compound  case  method  remark  cation interlayer relaxation Δd_1,2 vs. bulk (counted from the surface inward, top and bottom averaged) [%]  cation interlayer relaxation Δd_2,3 vs. bulk (counted from the surface inward, top and bottom averaged) [%]  cation interlayer relaxation Δd_3,4 vs. bulk (counted from the surface inward, top and bottom averaged) [%]  cation interlayer relaxation Δd_4,5 vs. bulk (counted from the surface inward, top and bottom averaged) [%]
a free-standing (010) film of 8 cation layers cut from polar orthorhombic (Pmn21) HfO2  indexed on a 3.4 × 5.1 × 3.8 Å cell, bare  r2SCAN+rVV10  this method missed its lab check; it may have no barrier to the lower form; only metastable  1.0  2.6  0.2  0.1